DFT results

crystal  symmetry  system  functional  remark  result
NbPdS3  Pmma  -  r2SCAN+rVV10  the magnetic order is undecided  net magnetization 0.04 μB/atom
V2NiSb2  P-6m2  -  DFT-r2SCAN  -  largest atomic magnetic moment 2.12 Bohr magnetons; saturation magnetic polarisation Js 0.00 T; abs(P(EF)) 0.00 %; FM stabilisation energy against the most favourable competing order -183 meV per magnetic atom
LiBrF4 (102)  P4/nmm  -  DFT-r2SCAN  -  surface energy γ 0.05 J/m2
LiTaSi2N4  P63/mmc  -  DFT-r2SCAN  -  formation energy -1.09 eV/atom
Ba4Mn2TiSnO11  P42/mmc  -  DFT-r2SCAN  -  volume per atom 13.7 A^3/atom
Mn3Te4  C2/m  double counting: fixed, bands: pbesol, kelvin: 600  PBEsol+DMFT at 600 K with a fixed double counting, paramagnetic  -  PM-state E_gap (DMFT) 0.0 eV; DMFT long-time local moment along one axis in the paramagnetic state, maximum over sites 3.89 Bohr magnetons; largest equal-time local moment along one axis in DMFT 4.00 Bohr magnetons
Li3Y2Fe5Te10  C2/m  -  DFT-r2SCAN  -  calculated density 5.81 g/cm^3; ΔE vs. competing phases 141 meV per atom; cohesive energy 3.58 eV/atom; density of states at the Fermi level 0.47 per eV per atom
In5Al7O18  Cm  -  DFT-HSE06  -  theoretical smallest direct gap 4.60 eV; calculated density 5.13 g/cm^3; ΔE vs. competing phases 48 meV per atom
Hf2TaC  C2  -  DFT-r2SCAN  -  volume per atom 16.9 A^3/atom
Ba2WS5  Pnma  -  r2SCAN+rVV10  -  volume per atom 26.0 A^3/atom
CuMgFeO3  Cm  -  r2SCAN+U  -  net magnetization 0.00 μB/atom
KNa2Tl5Co4W4O20  P1  -  r2SCAN+U  -  volume per atom 16.6 A^3/atom
CuMn4GaSe8 (210)  F-43m  -  DFT-r2SCAN  -  surface energy γ 0.50 J/m2
ScGaO2  R3m  -  DFT-r2SCAN  -  volume per atom 14.8 A^3/atom
Na2BaMgI6  Pc  -  DFT-r2SCAN  -  net magnetization 0.00 μB/atom
Y4Co5Ru  C2  -  DFT-r2SCAN  -  compression modulus 91 GPa
α-Cu3V2O8  P-1  -  r2SCAN+U  -  formation energy -1.64 eV/atom
Sn7Ge3  P-3  -  DFT-r2SCAN  -  volume per atom 31.5 A^3/atom
quaternary Heusler VCoRuSi  -  -  DFT-r2SCAN  -  calculated density 8.14 g/cm^3; ΔE vs. competing phases 18 meV per atom; cohesive energy 5.63 eV/atom; density of states at the Fermi level 0.31 per eV per atom
Zr3NbSe8  R-3m  -  r2SCAN+rVV10  -  net magnetization 0.00 μB/atom
Co3H  P63/mmc  -  DFT-r2SCAN  -  compression modulus 221 GPa
MgGa6GeAs8  F-43m  -  DFT-r2SCAN  -  compression modulus 66 GPa
YCo2Cu3  P6/mmm  double counting: fixed, bands: pbesol, kelvin: 600  PBEsol+DMFT at 600 K with a fixed double counting, paramagnetic  -  PM-state E_gap (DMFT) 0.0 eV; effective mass enhancement from dynamical mean-field theory 2.20; Sommerfeld parameter γ per f.u. in dynamical mean-field theory (DMFT) 59.0 mJ/(mol K²); DMFT long-time local moment along one axis in the paramagnetic state, maximum over sites 0.71 Bohr magnetons; largest equal-time local moment along one axis in DMFT 1.55 Bohr magnetons
Mg9SiSb2N2  P-3m1  -  the RPA on formation and cohesion (on r2SCAN's orbitals)  -  E_f (RPA) -0.55 eV/atom; RPA atomization energy per atom 2.82 eV/atom